Calculated properties

LDA run on Sn5PbTe6 (010) surface (space group C2/m), 6.7 Å thick film finished: work function = 4.67 eV
HSE12 run on Cd2ZnSe3, (110) film, about 8 Å thick ({21-30} on the underlying hexagonal axes), with S for the outermost Se finished: electron affinity = 3.65 eV
r2SCAN run on SnTeS4, 2D slab finished: ionization potential = 6.15 eV
rev-vdW-DF2 run on RuLi2Br6 (space group R-3) finished: energy of formation = -1.08 eV per atom
HSE06 run on Al4AsSb3 (space group P3m1) finished: calculated smallest direct gap = 0.941 eV, hole mass (harmonic mean over directions) = 0.243 m_e
SG4 run on SnZrSe4 (space group Pmn2_1), Ti(Zr), sublattice concentration 1/4 (remark: doubtful: it includes the strain energy of another functional's geometry) finished: substitution energy = 0.70 eV
MACE-MPA-0 (machine-learned potential) run on InZr2Mg (space group P4/mmm), Sn(In), sublattice concentration 1/8 finished: substitution energy = -0.42 eV
r²SCAN+D3(BJ) run on HfVS2Te2 (space group P2/m), Sb substituting for Te, 1 in 8 finished: density of states within about 0.4 eV of the Fermi level = 0.460 states/eV per atom, spin polarisation near the Fermi level = 52.72 %, net spin moment of the cell = 5.475 μB, largest spin moment on one atom = 1.537 μB
r2SCAN run on LN-type zinc metatitanate, Ag(Zn), 25% Ag-doped finished: lattice constant a = 5.139 Å, lattice constant c = 13.85 Å, mean distance from the doped site to its 6 nearest neighbours = 2.279 Å, change in volume per atom = 2.934 %
r2SCAN run on Al5Co4Nb (110) surface (space group P4/mmm), 4.0 Å thick film finished: mean distance to the nearest neighbour = 2.447 Å, distance between the film's outermost nuclei = 2.069 Å, shortest distance between two atoms = 2.407 Å
HSE12 run on Al5In3P8 (space group R3m) finished: calculated widest gap near the Fermi level = 2.143 eV, calculated gap between filled and empty levels = 2.143 eV
HSE06 run on Ga3PdIr2 (110) surface (space group P4/mmm), 10.3 Å thick film finished: work function = 5.01 eV
TM run on IrSr3LiO6 (space group R-3c), Ru(Ir), sublattice concentration 1/4 finished: density of states within about 0.4 eV of the Fermi level = 0.286 states/eV per atom, spin polarisation near the Fermi level = -68.18 %, net spin moment of the cell = 9 μB, largest spin moment on one atom = 1.885 μB
PBEsol run on GdPt2In (space group P63/mmc) finished: net moment = 1.78 μB per atom
PBEsol+DMFT run on CV2 (space group P-3m1), Cl(C), sublattice concentration 1/9 finished: largest lasting moment of a d shell in the paramagnet = 0.139 μB, largest instantaneous moment of a d shell = 1.828 μB
WC run on Mo2C (space group R-3m), (11-20) surface, 10.4 Å film (remark: doubtful: it includes the strain energy of another functional's geometry) finished: surface energy = 3.52 J/m²